Q: What does DFT-LDA give for Pca2₁ ZrO2 with Mg on 6.25% and Nb on 12.5% of the cation sites (stress-free, one quasi-random Zr26Nb4Mg2O64 cell, lowest unconstrained path found for polarization reversal in 32 formula units) (remark: not checked against measurements)?
A: The activation barrier for ferroelectric switching is 22.1 meV per formula unit.

Task: estimate the HSE06 on r2SCAN+rVV10 geometries result for polar orthorhombic (Pca21) HfO2 with Y on 12.5% of the cation sites and compensating vacancies on 3.12% of the O sites ((001) film at -2% biaxial strain, one quasi-random Hf28Y4O62 cell, uniform polarization reversal with the polar and spacer layers swapping roles) (remark: not checked against measurements; includes an atom's hop to another site).
Answer: activation barrier for ferroelectric switching 49.9 meV per formula unit

Task: estimate the HSE06 on r2SCAN+rVV10 geometries result for Gd-doped wurtzite GaN with Gd on 33.3% of cation sites ((0001) film at +2% biaxial strain, one quasi-random Ga32Gd16N48 cell, uniform polarization reversal through the layered hexagonal structure) (remark: not checked against measurements).
Answer: activation barrier for ferroelectric switching 287.3 meV per formula unit

Q: What does GGA-PBEsol give for HfO2:(Gd,F) in the polar Pca2₁ phase, 6.25% cation-site Gd and 3.12% anion-site F (stress-free, one quasi-random Hf30Gd2O62F2 cell, lowest unconstrained path found for polarization reversal in 32 formula units) (remark: not checked against measurements)?
A: The activation barrier for ferroelectric switching is 55.0 meV per formula unit.

Q: What does r2SCAN+rVV10 give for Zr-substituted wurtzite Al0.75Sc0.25N (cation-site fraction 6.25%) with compensating cation vacancies (cation-site fraction 2.08%) ((0001) film at -3% biaxial strain, one quasi-random Al32Sc12Zr3N48 cell, lowest unconstrained path found for polarization reversal in 48 formula units) (remark: not checked against measurements)?
A: The activation barrier for ferroelectric switching is 75.7 meV per formula unit.

Q: What does r2SCAN+rVV10 give for polar orthorhombic (Pca21) ZrO2 with Al on 6.25% of the cation sites and compensating vacancies on 1.56% of the O sites, with the dopants filling adjacent cation planes in turn, normal to the polar phase's b axis (stress-free, Zr30Al2O63 cell, lowest unconstrained path found for polarization reversal in 32 formula units) (remark: not checked against measurements)?
A: The activation barrier for ferroelectric switching is 6.4 meV per formula unit.

Task: estimate the r2SCAN+rVV10 result for Pca2₁ ZrO2 with Zn on 6.25% and W on 6.25% of the cation sites (stress-free, one quasi-random Zr28Zn2W2O64 cell, uniform polarization reversal with oxygen crossing the cation planes, through Pbcm) (remark: not checked against measurements).
Answer: activation barrier for ferroelectric switching 112.9 meV per formula unit, ΔE(reversed − initial), same dopant site occupancy 2.7 meV per formula unit and spontaneous polarization Ps (half the switched charge along c) 68.7 μC/cm²

Q: What does r2SCAN+rVV10 give for polar orthorhombic (Pca21) ZrO2 with La on 6.25% of the cation sites and compensating vacancies on 1.56% of the O sites ((111) film at -3% biaxial strain, one quasi-random Zr30La2O63 cell, uniform polarization reversal with oxygen crossing the cation planes, through Pbcm) (remark: not checked against measurements)?
A: The activation barrier for ferroelectric switching is 98.8 meV per formula unit, the ΔE(reversed − initial), same dopant site occupancy is 13.0 meV per formula unit, the spontaneous polarization Ps (half the switched charge along c) is 62.2 μC/cm² and the spontaneous polarization in the film thickness direction is 37.6 μC/cm².

Q: What does DFT-LDA give for Pca2₁ HfO2 with Mg on 3.12% and Nb on 6.25% of the cation sites (stress-free, one quasi-random Hf29Nb2MgO64 cell, uniform polarization reversal with the polar and spacer layers swapping roles) (remark: not checked against measurements; another path to the same state is lower)?
A: The activation barrier for ferroelectric switching is 122.0 meV per formula unit.

Q: What does GGA-PBEsol give for polar orthorhombic (Pca21) Hf0.5Zr0.5O2 with La on 12.5% of the cation sites and compensating vacancies on 3.12% of the O sites ((001) film at 0% biaxial strain, one quasi-random Hf14Zr14La4O62 cell, uniform polarization reversal with oxygen crossing the cation planes, through Pbcm) (remark: not checked against measurements; includes an atom's hop to another site)?
A: The activation barrier for ferroelectric switching is 173.0 meV per formula unit, the ΔE(reversed − initial), same dopant site occupancy is 50.8 meV per formula unit and the spontaneous polarization Ps (half the switched charge along c) is 74.4 μC/cm².

Task: estimate the HSE06 on r2SCAN+rVV10 geometries result for polar orthorhombic (Pca21) Hf0.75Zr0.25O2 with Si on 6.25% of the cation sites (stress-free, one quasi-random Hf23Zr7Si2O64 cell, uniform polarization reversal with oxygen crossing the cation planes, through Pbcm) (remark: not checked against measurements).
Answer: activation barrier for ferroelectric switching 210.4 meV per formula unit

Task: estimate the r²SCAN result for polar orthorhombic (Pca21) ZrO2 with S on 6.25% of the anion sites (stress-free, Zr32O60S4 cell, uniform polarization reversal through the tetragonal structure) (remark: not checked against measurements; the tetragonal structure is distorted).
Answer: activation barrier for ferroelectric switching 95.4 meV per formula unit, ΔE(reversed − initial), same dopant site occupancy 0.0 meV per formula unit and spontaneous polarization Ps (half the switched charge along c) 63.2 μC/cm²

Q: What does r2SCAN+rVV10 give for B4 AlN with 2.08% P occupancy of the anion site (stress-free, Al48PN47 cell, uniform polarization reversal through the layered hexagonal structure) (remark: not checked against measurements)?
A: The activation barrier for ferroelectric switching is 245.4 meV per formula unit, the ΔE(reversed − initial), same dopant site occupancy is 0.0 meV per formula unit and the spontaneous polarization Ps (half the switched charge along c) is 133.5 μC/cm².

Q: What does HSE06 on r2SCAN+rVV10 geometries give for cerium-doped HfO2 in the polar Pca2_1 phase, Ce on 12.5% of cation sites ((001) film at -2% biaxial strain, one quasi-random Hf28Ce4O64 cell, lowest unconstrained path found for polarization reversal in 32 formula units) (remark: not checked against measurements)?
A: The activation barrier for ferroelectric switching is 45.1 meV per formula unit.

Task: estimate the r²SCAN result for polar orthorhombic (Pca21) ZrO2 with Mg on 6.25% of the cation sites and Ta on 12.5% of the cation sites (stress-free, one quasi-random Zr26Ta4Mg2O64 cell, uniform polarization reversal with oxygen crossing the cation planes, through Pbcm) (remark: not checked against measurements).
Answer: activation barrier for ferroelectric switching 149.6 meV per formula unit, ΔE(reversed − initial), same dopant site occupancy 4.2 meV per formula unit and spontaneous polarization Ps (half the switched charge along c) 71.1 μC/cm²

Task: estimate the r2SCAN+rVV10 result for Hf-substituted wurtzite AlN (cation-site fraction 6.25%) with compensating cation vacancies (cation-site fraction 2.08%) ((0001) film at 0% biaxial strain, one quasi-random Al44Hf3N48 cell, lowest unconstrained path found for polarization reversal in 48 formula units) (remark: not checked against measurements).
Answer: activation barrier for ferroelectric switching 80.6 meV per formula unit

Task: estimate the GGA-PBEsol result for Cd-doped wurtzite ZnO with Cd on 8.33% of cation sites ((0001) film at +1% biaxial strain, one quasi-random Zn44Cd4O48 cell, uniform polarization reversal through the layered hexagonal structure) (remark: not checked against measurements).
Answer: activation barrier for ferroelectric switching 194.3 meV per formula unit, ΔE(reversed − initial), same dopant site occupancy 0.0 meV per formula unit and spontaneous polarization Ps (half the switched charge along c) 79.4 μC/cm²

Q: What does GGA-PBEsol give for polar orthorhombic (Pca21) ZrO2 with Nd on 6.25% of the cation sites and compensating vacancies on 1.56% of the O sites ((001) film at +2% biaxial strain, one quasi-random Zr30Nd2O63 cell, uniform polarization reversal with oxygen crossing the cation planes, through Pbcm) (remark: not checked against measurements)?
A: The activation barrier for ferroelectric switching is 136.8 meV per formula unit, the ΔE(reversed − initial), same dopant site occupancy is 4.6 meV per formula unit and the spontaneous polarization Ps (half the switched charge along c) is 68.9 μC/cm².

Task: estimate the HSE06 on r2SCAN+rVV10 geometries result for polar orthorhombic (Pca21) Hf0.25Zr0.75O2 with Y on 6.25% of the cation sites and compensating vacancies on 1.56% of the O sites (stress-free, one quasi-random Zr23Hf7Y2O63 cell, lowest unconstrained path found for polarization reversal in 32 formula units) (remark: not checked against measurements).
Answer: activation barrier for ferroelectric switching 30.8 meV per formula unit

Q: What does r2SCAN+rVV10 give for polar orthorhombic (Pca21) HfO2 with Cr on 12.5% of the cation sites and compensating vacancies on 3.12% of the O sites (stress-free, one quasi-random Hf28Cr4O62 cell, uniform polarization reversal with oxygen crossing the cation planes, through Pbcm) (remark: not checked against measurements; includes an atom's hop to another site)?
A: The activation barrier for ferroelectric switching is 169.0 meV per formula unit, the ΔE(reversed − initial), same dopant site occupancy is 23.4 meV per formula unit and the spontaneous polarization Ps (half the switched charge along c) is 74.9 μC/cm².

Task: estimate the HSE06 on r2SCAN+rVV10 geometries result for Sn-substituted wurtzite ZnO (cation-site fraction 2.08%) with compensating cation vacancies (cation-site fraction 2.08%) (stress-free, one quasi-random Zn46SnO48 cell, uniform polarization reversal through the layered hexagonal structure) (remark: not checked against measurements).
Answer: activation barrier for ferroelectric switching 97.3 meV per formula unit

Q: What does r2SCAN+rVV10 give for Pca2₁ HfO2 with Y on 6.25% and Ta on 6.25% of the cation sites ((001) film at -2% biaxial strain, one quasi-random Hf28Y2Ta2O64 cell, uniform polarization reversal through the tetragonal structure) (remark: not checked against measurements)?
A: The activation barrier for ferroelectric switching is 75.2 meV per formula unit, the ΔE(reversed − initial), same dopant site occupancy is -3.9 meV per formula unit and the spontaneous polarization Ps (half the switched charge along c) is 59.6 μC/cm².

Q: What does r2SCAN+rVV10 give for polar orthorhombic (Pca21) ZrO2 with Mg on 6.25% of the cation sites and W on 6.25% of the cation sites (stress-free, one quasi-random Zr28Mg2W2O64 cell, uniform polarization reversal with the polar and spacer layers swapping roles) (remark: not checked against measurements; the band's highest image may be no saddle; another path to the same state is lower)?
A: The activation barrier for ferroelectric switching is 71.7 meV per formula unit.

Task: estimate the DFT-LDA result for wurtzite AlN with 16.7% Zn and 16.7% Si on the cation sublattice ((0001) film at +1% biaxial strain, one quasi-random Al32Zn8Si8N48 cell, lowest unconstrained path found for polarization reversal in 48 formula units) (remark: not checked against measurements).
Answer: activation barrier for ferroelectric switching 91.3 meV per formula unit